Computed values

| Formula | Space group | Functional | Elastic constant C44 [GPa] | Poisson's ratio (Hill average) | Vickers hardness (empirical estimate) [GPa] | Longitudinal speed of sound in a polycrystal [km/s] | Transverse speed of sound in a polycrystal [km/s] | Elastic Debye temperature [K] |
|---|---|---|---|---|---|---|---|---|
| In5As3Sb2 | #119 | PBEsol | 30.30 | 0.298 | 3.503 | 3.782 | 2.029 | 215.4 |